Simulation summary

bismuth arsenate (BiAsO4) (space group #141) was studied in GGA-PBEsol, where its hole eff. mass (directional harmonic avg.) equals 0.773 m0, its G_H equals 35.93 GPa, its E_VRH equals 97.86 GPa, its C11 equals 192.8 GPa, its C12 equals 43.08 GPa and its C13 equals 86.66 GPa.

Within vdW-DF-C09, CdGeO2 (space group Cm) is found to have a hole eff. mass (directional harmonic avg.) of 0.816 m0.

perovskite KNiF3 (space group Pm-3m) (+1.5% biaxial strain in the (001) plane, other dimensions held) was studied in GGA-PBEsol (remark: doubtful), where its hole eff. mass (directional harmonic avg.) equals 8.377 m0.

Within MVS, In3YLa2Se6 (space group #12) is found to have a hole eff. mass (directional harmonic avg.) of 0.297 m0.

Within rVV10, C6HCl2N3O6 (space group #5) (at 1.5 gigapascals) (remark: doubtful) is found to have a hole eff. mass (directional harmonic avg.) of 4.359 m0.

Hg3Zn5S7Se (space group P3m1) was studied in GLLB-SC, where its hole eff. mass (directional harmonic avg.) equals 0.449 m0.

Within rVV10, C8H4N2S2 (space group #14) (at 6 gigapascals) is found to have a hole eff. mass (directional harmonic avg.) of 1.734 m0.

C7H8N2O2 (space group #2) was studied in vdW-DF2, where its hole eff. mass (directional harmonic avg.) equals 3.377 m0.